Within r²SCAN, A15 AuZr3 (Pm-3n) is found to have a crystallographic density Dx of 9.341 g/cm^3, an average nearest-neighbour interatomic distance of 2.837 Å, a cell parameter a of 5.510 Å and a mean bond length at the Zr site for 14-fold coordination of 3.202 Å. Experiment gives it a = 5.482 Å (A15). Within r²SCAN, AlInB2Sb3P (Pmm2) is found to have a crystallographic density Dx of 5.155 g/cm^3, an average nearest-neighbour interatomic distance of 2.302 Å, a cell parameter a of 3.857 Å, a unit-cell edge length b of 8.041 Å, a cell length c of 5.813 Å and a mean bond length at the P site for 2-fold coordination of 2.041 Å. SnMo2N (R3m) was studied in r²SCAN, where its crystallographic density Dx equals 9.097 g/cm^3, its average nearest-neighbour interatomic distance equals 2.312 Å, its cell parameter a equals 3.237 Å, its cell length c equals 19.59 Å and its ⟨d⟩ from the Mo site to its 3 NNs equals 2.118 Å. In2BAlSb2P2 (P1) was studied in r²SCAN, where its crystallographic density Dx equals 4.966 g/cm^3, its average nearest-neighbour interatomic distance equals 2.276 Å, its cell parameter a equals 5.825 Å, its unit-cell edge length b equals 5.846 Å, its cell length c equals 6.880 Å and its ⟨d⟩ from the B site to its 4 NNs equals 2.165 Å. Within r²SCAN, PtInHf4N2 (P-6m2) is found to have a crystallographic density Dx of 13.64 g/cm^3, an average nearest-neighbour interatomic distance of 2.426 Å, a cell parameter a of 3.230 Å, a cell length c of 14.18 Å and a ⟨d⟩ from the Pt site to its 12 NNs of 3.024 Å. Within r²SCAN, ZrHf4 (I4/m) is found to have a crystallographic density Dx of 11.82 g/cm^3, an average nearest-neighbour interatomic distance of 3.142 Å, a cell parameter a of 7.106 Å, a cell length c of 4.481 Å and a ⟨d⟩ from the Hf site to its 12 NNs of 3.173 Å. AlZnTi4N2 (P-6m2) was studied in r²SCAN, where its crystallographic density Dx equals 4.973 g/cm^3, its average nearest-neighbour interatomic distance equals 2.254 Å, its cell parameter a equals 2.988 Å, its cell length c equals 13.47 Å and its ⟨d⟩ from the Ti site to its 3 NNs equals 2.073 Å. Within r²SCAN, Mo3V3Si2 (R32) is found to have a crystallographic density Dx of 7.577 g/cm^3, an average nearest-neighbour interatomic distance of 2.449 Å, a cell parameter a of 6.753 Å, a cell length c of 8.270 Å and a ⟨d⟩ from the Si site to its 12 NNs of 2.670 Å. AuCuVNb2 (I4mm) was studied in r²SCAN, where its crystallographic density Dx equals 10.54 g/cm^3, its average nearest-neighbour interatomic distance equals 2.705 Å, its mean bond length at the Au site for 14-fold coordination equals 2.930 Å and its mean bond length at the Cu site for 14-fold coordination equals 2.898 Å. Ag2SnTe3 (Imm2) was studied in r²SCAN, where its crystallographic density Dx equals 5.908 g/cm^3, its average nearest-neighbour interatomic distance equals 2.767 Å, its cell parameter a equals 4.588 Å, its unit-cell edge length b equals 13.60 Å, its cell length c equals 6.462 Å and its ⟨d⟩ from the Sn site to its 4 NNs equals 2.821 Å. Cu3Au-type Ir3Sc was studied in r²SCAN, where its crystallographic density Dx equals 17.16 g/cm^3, its average nearest-neighbour interatomic distance equals 2.771 Å, its cell parameter a equals 3.918 Å and its ⟨d⟩ from the Sc site to its 12 NNs equals 2.771 Å. Within r²SCAN, VNb6 (C2/m) is found to have a crystallographic density Dx of 8.302 g/cm^3, an average nearest-neighbour interatomic distance of 2.786 Å, a cell parameter a of 10.29 Å, a unit-cell edge length b of 3.263 Å, a cell length c of 7.331 Å and a β (conventional cell) of 98.74 deg. MoRe2S4Se2 (P-6m2) was studied in rVV10, where its crystallographic density Dx equals 6.842 g/cm^3, its average nearest-neighbour interatomic distance equals 2.469 Å, its cell parameter a equals 3.336 Å, its cell length c equals 19.01 Å and its ⟨d⟩ from the Re site to its 6 NNs equals 2.422 Å. La2ZnN2 (I4/mmm) was studied in r²SCAN, where its crystallographic density Dx equals 6.819 g/cm^3, its average nearest-neighbour interatomic distance equals 2.174 Å and its mean bond length at the Zn site for 2-fold coordination equals 2.000 Å. Within r²SCAN, Pd2NbTa (P4mm) is found to have a crystallographic density Dx of 12.27 g/cm^3, an average nearest-neighbour interatomic distance of 2.700 Å, a cell parameter a of 3.298 Å, a cell length c of 6.057 Å and a ⟨d⟩ from the Nb site to its 14 NNs of 2.981 Å. TaTiC (I41md) was studied in r²SCAN, where its crystallographic density Dx equals 9.915 g/cm^3, its average nearest-neighbour interatomic distance equals 2.130 Å, its cell parameter a equals 6.086 Å, its cell length c equals 8.712 Å and its ⟨d⟩ from the Ta site to its 3 NNs equals 2.181 Å.